DFT results

| Compound | Space group | Case | Method | Result |
|---|---|---|---|---|
| FeO | P63/mmc | spins up-up-down | GGA-PBEsol | average nearest-neighbor distance ⟨dNN⟩ 2.011 Å |
| hexagonal Sc6RuSe2 | P-62m, No. 189 | under 3 GPa pressure | GGA-PBEsol | near-Fermi-level density of states (DOS, window half-width ≈ 0.2 eV) 0.952 states/eV per atom |
| Ti3Ni2Si3Ge | Cm | on the lattice of Hf3Ni2Si3Ge | HSE | theoretical electronic band gap 0.0 eV |
| tetragonal Sc2Rh4ZnAl | P4/mmm, No. 123 | - | r²SCAN | theoretical electronic band gap 0.0 eV |